Task: estimate the r2SCAN + spin-orbit coupling result for hole carriers in AgAsSnTe<sub>3</sub> (space group P2<sub>1</sub>/m, No. 11) (remark: The undoped crystal's own electrons and holes change the coefficient by 10 μV/K or more up to 10¹⁹ per cm³ at 600 K and up to 10²⁰ at 900 K, and the second set's often at heavier doping and lower temperature too. Those values, of which some even have their sign reversed, hang on the gap, and on giving electrons and holes the same relaxation time. r2SCAN usually makes a gap too narrow. HSE06 gives these bands a gap of 0.53 eV).
Answer: maximum S²σ/τ at 300 K 21 ×10¹⁰ W/(m K² s), maximum S²σ/τ at 600 K 32 ×10¹⁰ W/(m K² s) and maximum S²σ/τ at 900 K 41 ×10¹⁰ W/(m K² s)

Task: estimate the r2SCAN result for Au-197 Mossbauer data on AuIn<sub>4</sub>PtSr<sub>2</sub> (space group Amm2, No. 38).
Answer: Au quadrupole splitting 0.88 mm/s, EFG V<sub>zz</sub> (Au) 7.35 ×10²¹ V/m² and asymmetry parameter η of the Au EFG tensor 0.92